First-principles data

At the HSE06 on r2SCAN geometries level, a Ga atom (neighbours O at 1.85, 1.85 and 1.85 Å; H at 1.65 Å; nearest metal Zn at 3.03 Å; 1.65 Å from the defect) at an O vacancy holding one H (charge +1; as H on metal; the missing O was bonded to 2 Ga and 1 Zn; nearest metals Ga at 1.8 Å, Zn at 1.8 Å, Ga at 2.9 Å, Zn at 3.8 Å and Ga at 3.9 Å) in amorphous InGaZnO₄ (remark: such values missed their lab check; a learned potential made the glass) shows a quadrupole interaction constant C_Q of the ⁷¹Ga nucleus of 16.3 MHz and an EFG asymmetry parameter η of 0.71.